Simulation summary

the (102) CoVNb surface in Amm2 was studied in r2SCAN, where its surface energy equals 2.82 J/m2.
the (104) Ni2USi2 surface in I4/mmm was studied in r2SCAN, where its surface energy equals 1.79 J/m2.